Simulation summary

In2TiF6 in C2/m, No. 12; DFT-HSE06; E_onset (α = 10 μm⁻¹): 2.523 eV; R at 589 nm: 15.57 %; real part of the complex refractive index at 589 nm: 2.304; optical constant k at λ = 589 nm: 0.007; real part of the complex refractive index at 193 nm: 1.861; optical constant k at λ = 193 nm: 1.327
RbLiGeF6 in P312, +3% biaxial strain in the (11-20) plane; WC; average volume per atom: 16.4 Å^3/atom
Zr4CrN5 in R-3m; rev-vdW-DF2; computed energy gap: 0.00 eV
CdHgZn2S4 in I-42m, No. 121; DFT-HSE06; computed energy gap: 2.03 eV
C16H10HgN4O2 in P-1, No. 2; r2SCAN0; computed energy gap: 3.72 eV
FeCo3Pd in Imm2, No. 44; SCAN+rVV10; DOS within ~0.2 eV of E_F: 0.699 states/eV per atom; spin polarisation in the vicinity of the Fermi level: -61.31 %; maximum local spin moment: 2.868 μB
MgHfPtZn in P42/mmc, No. 131, +1.2% biaxial strain in the (001) plane; HSEsol+SOC; computed energy gap: 0.00 eV
Sc2MnCuSi4 in Amm2, No. 38; DFT-r2SCAN (remark: doubtful: it includes the strain energy of another functional's geometry); enthalpy of formation: -0.46 eV per atom
Mg3SnSeTe3 in R3m; MACE-MPA-0 (machine-learned potential); elastic stiffness coefficient c44: 25.99 GPa; Poisson's ratio (Voigt–Reuss–Hill average): 0.270; isotropic aggregate V_P: 3.811 km/s; transverse wave speed c_T in a polycrystalline solid: 2.140 km/s; Debye characteristic temperature from elastic data: 236.4 K
Na3CrH6 in C2/m, No. 12; HSEsol; average volume per atom: 11.0 Å^3/atom
Pb4SSe2Te in Imma, No. 74, Imma order with 62% unlike pairs; RS-DDH+SOC (remark: doubtful: the k-mesh, or the interpolation on it, may be too coarse); computed energy gap: 0.23 eV
HfTi2PtSe8 in P2/m, No. 10; r2SCAN+rVV10 (remark: doubtful: the gap is so narrow that the bands may be crossed or inverted); computed energy gap: 0.05 eV
ScMnTiSi2 in C2/m; vdW-DF2; DOS within ~0.2 eV of E_F: 0.823 states/eV per atom
HgAsN in P3m1, No. 156; DFT-r2SCAN; average volume per atom: 18.5 Å^3/atom
SnGeO3 in R-3, No. 148, +2% uniaxial strain along [11-20], other dimensions held; DFT-HSE06; computed energy gap: 2.89 eV
MnSn2TaO8 in Cmm2; DFT-HSE06; computed energy gap: 2.33 eV
ordered Hf0.75Ti0.25S2 in R-3m, No. 166; BEEF-vdW; average volume per atom: 23.8 Å^3/atom
CsNa2PSe4 in I-42m, No. 121; DFT-PBEsol; lowest ω_opt(Γ) (< 0 if imaginary): 27.76 1/cm
Ir2SbAsS2 in P21, +4.5% shear strain between [100] and [010]; DFT-HSE06; computed energy gap: 2.03 eV
CO2 in Pbcn; AFQMC; cohesive energy E_c: 5.697 eV per atom
TiNbGa2As2 in P4mm, No. 99; PET-OMAD-S (machine-learned potential); average volume per atom: 16.5 Å^3/atom
Bi2LaGaO6 in R3; DFT-HSE06; computed energy gap: 4.12 eV
Ta7Pd6 in R-3m, No. 166, on the lattice of Ta7Ni6; DFT-HSE06; computed energy gap: 0.00 eV
MnGaNO in Pca21; AK13 (remark: not the ground state; doubtful); real part of the complex refractive index at 589 nm: 2.139
CaFe2Si2 in I4/mmm, No. 139, -2% uniaxial strain along [001]; DFT (LDA); net spin moment: 0.00 μ_B/atom
Rb3CoH6 in Fm-3m, +1.2% biaxial strain in the (111) plane; PBEsol+DMFT; largest long-lived d-shell local moment in the paramagnetic state: 0.000 μB; largest instantaneous d-electron local moment: 1.187 μB
Ni3In2Te2 in C2/m, No. 12, +0.5% biaxial strain in the (100) plane; TM; computed energy gap: 0.00 eV
CdSnSi2O7 in C2, No. 5; DFT-HSE06; electron band mass: 0.38 m_e
Ga4NAs3 in Cm, No. 8, +2.25% shear strain between [010] and [100]; DFT (LDA); DOS within ~0.2 eV of E_F: 0.052 states/eV per atom
rock-salt MgO; DFT-PBEsol; compression modulus: 158 GPa; vs expt.: bulk modulus 163 GPa (300 K, adiabatic)
Cd7HgS6Se2 in P3m1, No. 156; DFT-PBEsol; enthalpy of formation: -0.55 eV per atom
Zr5Au4Co in P4/mmm, No. 123; vdW-DF; net spin moment: 0.10 μ_B/atom